1. gas-phase reaction SnFCl3 → SnFCl2 + Cl: PBE0-D3(BJ) enthalpy of bond dissociation at 298 K 342.9 kJ mol⁻¹, entropy change of the reaction at 298 K and 1 bar 146 J/(mol K)
2. polar o-Hf₀.₅Zr₀.₅O₂ with 3.12% of the cations replaced by Ca and 1.56% of the O sites left vacant as compensation, clamped to the polar phase's (001) plane at -3% biaxial strain, in its own lowest orientation, one quasi-random Zr16Hf15CaO63 cell: DFT-LDA (remark: not checked against measurements) energy relative to the polar orthorhombic Pca2_1 film -62.3 meV per formula unit
3. reaction SiH4* + F* → SiH3* + HF* on Mo/Si-terminated tetragonal MoSi2(110): harmonic transition-state theory on rev-vdW-DF2 (remark: this method missed its lab check on barriers) log₁₀(k1/s⁻¹), forward step, per site with θ = 1 for each adsorbed reactant, T = 200 °C 1.1, log₁₀(k1/s⁻¹), forward step, per site with θ = 1 for each adsorbed reactant, T = 300 °C 3.1, log₁₀(k1/s⁻¹), forward step, per site with θ = 1 for each adsorbed reactant, T = 400 °C 4.5, log₁₀(k_−1/s⁻¹), reverse step, per site with θ = 1 for each reacting adsorbate, T = 300 °C 11.6
4. fully strained In₀.₅Al₀.₅As epilayer on In₀.₅Ga₀.₅As(001), Ga atom (bonded to 4 As at 2.49 Å; 8.1 Å into the In0.5Ga0.5As from the interface) in a stack: HSE06 ΔSCF (remark: atoms' shifts narrowly missed their lab check; one small model of the interface; the alloy is an ordered stand-in) Ga 2p chemical shift from the average binding energy in the bulk-like region of the In₀.₅Ga₀.₅As 0.00 eV
5. NF3 adsorbed on Si(100)-(2×1), with one Cl on each dimer atom, coverage 0.85 per nm², intact: ωB97M-V//r2SCAN+rVV10 (remark: not checked against measurements; at best metastable, as a reacted form is lower in r2SCAN+rVV10) adsorption energy, defined as E(adsorbate/surface) − E(surface) − E(free adsorbate) -0.16 eV
6. half-Heusler BiCuMg, r2SCAN structure: PBEsol + Boltzmann transport with a constant mean free path (remark: the same calculation in r2SCAN missed its lab check) apparent carrier concentration from the magnitude of the mean Hall coefficient at 295 K 5.84 ×10²² cm⁻³, Hall mobility per nm of mean free path at 295 K 0.394 cm²/(V s)
7. Si₀.₅Ge₀.₅(100)-(2×1) with the dangling bond of every dimer atom saturated by one H, N atom (in C6H18HfN3; bonded to 2 C and Hf; one of 3 alike) of the adsorbed product of the step Si-H* + Hf(NMe2)4 → Si-Hf(NMe2)3* + HNMe2, coverage 0.82 per nm²: PBEsol ΔSCF on r2SCAN+rVV10 geometries (remark: not checked against measurements; one random arrangement of the alloy; the product may have lower forms) N 1s XPS chemical shift vs. N bonded to 2 C and one Hf in gaseous tetrakis(dimethylamido)hafnium -0.14 eV
8. diamond (carbon), substitutional La atom, charge -1, no free-carrier scattering, 1e20 defects/cm³: HSE06 (partly with r2SCAN force constants) + T-matrix and Boltzmann transport (remark: the same calculation in r2SCAN missed its lab check on dopants that give free carriers; from a small supercell, whose images affect the defect strongly) lattice thermal conductivity at room temperature with defect scattering from the mass difference only 548 W/(m K), lattice thermal conductivity at room temperature with defect scattering from force-constant changes only 602 W/(m K)
9. diamond-cubic germanium, substitutional Ir atom, net spin 0 μB at charge +1 and 1 μB at charge 0: HISS configuration-coordinate difference ΔQ between the q = +1 and q = 0 equilibrium geometries 2.90 amu^½ Å, largest single-atom relaxation between charge states +1 and 0 0.12 Å
10. rock-salt MgO with 2 Be for Mg in 16 formula units, one quasi-random cell, (001) film at -2% biaxial strain, space group P1, pseudocubic axes a ≤ b: DFT (PBEsol) (remark: not checked against measurements; includes local shifts around the defects) average polar shift of Mg in the a direction 0.020 Å, mean Mg polar displacement ⟨ub⟩ 0.007 Å, average polar displacement of Mg along c 0.034 Å, ionic dipole moment per unit volume from formal charges 18.6 μC cm⁻²
11. Zr5Te4 in I4/m, r2SCAN structure: r2SCAN + spin-orbit coupling + Boltzmann transport with a constant mean free path (remark: the same calculation in r2SCAN missed its lab check; a component's sign depends on the scattering that is assumed) ordinary Hall coefficient for B ∥ a and ωcτ ≪ 1 at 295 K (RH < 0 for electrons) -0.160 ×10⁻¹⁰ m³/C, weak-field ordinary Hall constant at 295 K for a c-axis field (positive if hole-like) 5.17 ×10⁻¹⁰ m³/C, direction-averaged ordinary low-field Hall coefficient RH at 295 K (negative for electrons) 1.62 ×10⁻¹⁰ m³/C
12. MgO in Fm-3m, Co on Mg's site, charge +1: DFT (PBEsol) Co–O distance to the 6 nearest O neighbors 1.99 Å, Co–O stretching force constant for the 6 nearest O neighbors 4.2 eV/Å²
13. gaseous Ta(NtBu)(NEt2)3, name: (tert-butylimido)tris(diethylamido)tantalum (TBTDET): ωB97M-V//ωB97X-D3(BJ) (remark: not checked against measurements; the ion is at best metastable) EA_ad -0.30 eV, first VDE of the corresponding monoanion 0.72 eV
14. a-HfO₂ with an OH site density of 6.7 sites/nm², reaction [C4H9S]* + MoO2Cl2 → Cl* + [C4H9S]MoO2Cl at a full inhibitor layer of butanethiol (bound by BuSH + OH* → C4H9S* + H2O; 3.3 per nm²), less one molecule per cell,, 1.19 nm² cell, gas at 10 Pa: transition-state theory on optB88-vdW//r2SCAN+rVV10 (remark: not checked against measurements; from a constrained structure, not a true saddle; one patch of a glass that a learned potential made; the constraint may raise the top; with estimated vibrations) log10 of the net rate per site in s⁻¹ at 250 °C, ignoring competing reactions 3.6, log10 of the net rate per site in s⁻¹ at 400 °C, ignoring competing reactions 3.8, log10 of the net rate per site in s⁻¹ at 550 °C, ignoring competing reactions 3.4
15. the gas-phase reaction V(OiPr)4 → V(OiPr)3 + OiPr: PBE0-D3(BJ) initial-state V-O bond length for the ligand that is lost 1.785 Å, Σ(Wiberg-Mayer bond orders) to the leaving ligand 0.90, compliance-based force constant of the bond that breaks 367 N/m, QTAIM charge of the leaving ligand in the reactant -0.55 e, unrelaxed electronic dissociation energy 407 kJ mol⁻¹
16. bare β-Si3N4(0001), reaction MeOH → OMe* + H* (dissociative adsorption), 1.50 nm² cell: r2SCAN+rVV10 equilibrium length of the product's newly created H-N bond 1.02 Å, equilibrium length of the product's newly created O-Si bond 1.63 Å
17. anatase-type TiO₂ with Ti-site co-doping by 2 Ga and 1 Mo per 16 formula units, lowest arrangement found, stress-free, space group P-4m2, the ideal anatase cell's axes a ≤ b: r2SCAN+rVV10 (remark: not checked against measurements) cell length a 3.769 Å, length of lattice vector b 3.769 Å, c-axis length 9.612 Å, V/f.u. 34.14 Å^3
18. Al₂O₃ layer on the (0001) surface of GaN, model's only O atom bonded to one Al and one Ga in the amorphous Al2O3 in a stack: PBEsol on HSE06 geometries (remark: atoms' shifts narrowly missed their lab check; one small model of the interface; the glass has partly ordered) initial-state O 1s core-level shift relative to the mean line inside amorphous Al₂O₃ -0.53 eV
19. amorphous InGaZnO4 (cooled at 3 K/ps), O atom (bonded to 2 In and 2 Zn; to 1 In and 2 Zn without the defect; 3.79 Å from the defect) at an O vacancy holding one H (charge +1; as H on metal; the missing O was bonded to 2 Ga and 1 Zn; nearest metals Ga at 1.7 Å, Zn at 1.8 Å, Ga at 2.1 Å, Zn at 3.6 Å and In at 3.6 Å): HSE06 on r2SCAN geometries (remark: such values missed their lab check; a learned potential made the glass; includes a lasting rearrangement of the glass) ¹⁷O quadrupolar coupling constant C_Q -2.32 MHz
20. gallium arsenide in F4̄3m, in uniaxial strain normal to (110), lateral lattice held: DFT (r2SCAN) (remark: not checked against measurements) ideal strength under uniaxial strain (first maximum of the true stress) 14.8 GPa, critical engineering strain εc at peak tensile stress 24 %, ratio of theoretical strength to longitudinal modulus 0.104
21. the aqueous cleavage of the Zr-O bond of Zr(OH)2F-OZr(OH)3 (a cluster model of ZrO2) by F⁻, 3 further explicit waters, etchant at 1 mol/L, an alternative to the lowest path found, a path on which the metal first binds the new group: ωB97M-V/C-PCM//B3LYP-D4 (remark: this method missed its lab check; the metal has fewer neighbors than in many solids, so may react far more easily than its film; the metal may hold too few waters; ωB97M-V's barriers on metals are below measured ones; forms with a further bridge, which can be much lower, were left out) Gibbs free energy barrier at 25 °C (largest rise from the reactants or any preceding minimum) 68.3 kJ mol⁻¹
22. [Fe(C₄H₅NO₄)(H₂O)₃]⁺ cation in water, octahedral, sextet, ligand bound by 1 amine N and 2 carboxyl O; ligand, in any protonation state: iminodiacetate: B3LYP-D4/C-PCM with no outer waters highest vibrational wavenumber in the harmonic approximation 3813 cm-1
23. tantalum carbide in Fm3̄m, randomly distributed Cl_C substitutional defects, 12.0 per 100 lattice sites, or 24% of the C sites: DFT (PBEsol) (remark: the lattice partly rebuilt itself on relaxing; a cell changed shape, which a film might not allow; not fully relaxed) volumetric mass density 13.1 g/cm^3, volumetric strain with respect to the ideal crystal with an equal number of sites (error bar of at least 0.5 percentage points) 14.8 %
24. surface-bound Al(CH₃CH(CH₂)CH₃)2(acac) on Al₃Sc(111) terminated by both aluminum and scandium atoms, acac: acetylacetonate: detailed balance with unit sticking on optB88-vdW//rev-vdW-DF2 (remark: the same calculation in rev-vdW-DF2 missed its lab check on binding energies) log10 of the desorption rate constant in s⁻¹ at 200 °C 2.3, log10 of the desorption rate constant in s⁻¹ at 300 °C 5.5, log10 of the desorption rate constant in s⁻¹ at 400 °C 7.7
25. interstitial H in amorphous In-Ga-Zn oxide (In:Ga:Zn = 5:1:3): DFT (r2SCAN) (remark: a learned potential made the glass; probably too shallow; leaves out levels buried in the valence band) standard deviation among sites of the filled Kohn-Sham level of hydrogen, charge state -1 0.20 eV
26. an adlayer of CH3 on N/Ti-terminated TiN(100), 1.07 nm² cell: rev-vdW-DF2 surface work function at 9.3 adsorbates/nm² 5.34 eV, average net Bader charge on each adsorbate at 9.3 nm^-2 -0.41 e, surface work function at 10.2 adsorbates/nm² 5.32 eV, average net Bader charge on each adsorbate at 10.2 nm^-2 -0.41 e
27. amorphous ternary oxide containing indium and gallium in a mole ratio of 1 to 5, Ga atom (bonded to 4 O; 3.03 Å from the defect) at interstitial H (charge -1; as H on metal; nearest metals Ga at 1.5 Å, Ga at 2.5 Å, In at 2.5 Å, Ga at 3.0 Å and Ga at 3.2 Å): LAK on r2SCAN geometries (remark: such values missed their lab check; a learned potential made the glass; usually not the lowest form at this charge; includes a lasting rearrangement of the glass) nuclear quadrupole coupling constant C_Q of ⁷¹Ga 17.5 MHz
28. bare Cu(111), surface Cu atom (bonded to 9 Cu, and to Cl of the adsorbate; level with the adsorbate-free surface's top heavy atom; one of 4 alike) beside intact adsorbed MoCl5, coverage 1.14 per nm²: r2SCAN+rVV10 minimum bond distance r_min(Cu–Cu) 2.49 Å, d_max(Cu–Cu) 2.56 Å, r(Cu_surf–Cl_ads) 2.42 Å
29. (101̄0) slab in vacuum with 5 cation layers cleaved from bulk wurtzite AlN (space group P6_3mc), bare: HSE06 on r2SCAN+rVV10 geometries (remark: not checked against measurements; the k-mesh can miss a band edge) E_vac − E_VBM averaged over both surfaces 6.52 eV, electron affinity averaged over both surfaces 2.21 eV, theoretical bandgap (counting any surface states) 4.31 eV
30. HN(CH₃)₂(a) → N(CH₃)₂(a) + H(a) on the Si-terminated (110) face of Mo₃Si: harmonic transition-state theory on r2SCAN+rVV10//rev-vdW-DF2 (remark: the same calculation in rev-vdW-DF2 missed its lab check on barriers) log10 of the forward rate constant in s⁻¹ at 200 °C 2.7, log10 of the forward rate constant in s⁻¹ at 300 °C 4.6, log10 of the forward rate constant in s⁻¹ at 400 °C 5.9, log₁₀(k_−1/s⁻¹), reverse step, per site with θ = 1 for each reacting adsorbate, T = 300 °C 5.7, base-10 logarithm of the reactive sticking coefficient at 300 °C -2.1
31. amorphous In-Ga-Zn oxide (In:Ga:Zn = 1:3:2), O atom (neighbours Ga at 1.78 Å (which has 3 O), Zn at 1.96 Å (5 O), Zn at 2.03 Å (4 O); 3.0 Å from the defect) at an O vacancy (charge +1; the missing O was bonded to 1 In and 3 Ga; nearest metals Ga at 1.6 Å, Ga at 1.8 Å, Ga at 2.3 Å, In at 2.4 Å and Ga at 3.2 Å): HSE06 on r2SCAN geometries (remark: not checked against measurements; a learned potential made the glass; this form is never the stable one in HSE06) ¹⁷O Fermi contact term -27.3 MHz, smallest-magnitude principal value of the ¹⁷O hyperfine tensor -8.8 MHz, ¹⁷O hyperfine tensor eigenvalue of second-largest magnitude -9.1 MHz, largest-magnitude principal component of the oxygen-17 hyperfine interaction -63.9 MHz
32. SiBCN (amorphous, 8 at% H, model formula Si₂₈B₂₄N₅₄C₈H₁₀), reaction Si-N + NH3 → Si-NH2 + H-N of one molecule with one Si-N bond, at one 1.84 Å bond picked for a low transition state and for a low product, with the attacked Si bonded to 4 N, and the leaving N to 3 Si at angles of 108° and 129° to the bond, at the transition state: r2SCAN+rVV10 (remark: the glass is a bond-switching model) imaginary-mode wavenumber with the rest of the host held rigid 222 cm-1, Si(attacked)–N(leaving) distance 2.88 Å, d(Si–N) between the attacked atom and the N from the molecule 1.91 Å, internuclear distance r from the transferred H to the N of the attacking molecule 1.04 Å, internuclear distance r from the migrating H to the leaving-group N 2.01 Å